We ran r2SCAN+rVV10 on LiZn2ScS4 [P-3m1, No. 164] and found that its bulk modulus B is 66 GPa.
When Y2Ti3Mo5O24 [P1, No. 1] is calculated with r2SCAN+rVV10, the magnetic moment per atom is 0.00 μB per atom.
We ran r2SCAN on Cd3Cr9S16 [Cmc21] and found that its magnetic moment per atom is 0.00 μB per atom.
When KLaSi [Pmmn] is calculated with r2SCAN, the atomic volume is 42.2 A^3/atom.